Calculated properties

slab model of the tetragonal Hf0.5Zr0.5O2 (101) surface (P42/nmc, free-standing, 5 cation layers), indices defined for lattice constants 3.6, 3.6, 5.2 Å, hafnium and zirconium occupying alternate planes, double-sided adsorption with 1 NH3 per side in a 45 Å² cell by r2SCAN+rVV10 (remark: not checked against measurements; it may have no barrier to the lower form; only metastable) -> surface stress f along the 7.16 Å cell axis (f > 0 for tension) 3.19 N/m, surface stress in the in-plane direction orthogonal to the 7.16 Å edge of the surface cell (positive values tensile) 2.66 N/m, magnitude of the surface shear stress along the 7.16 Å cell edge 1.85 N/m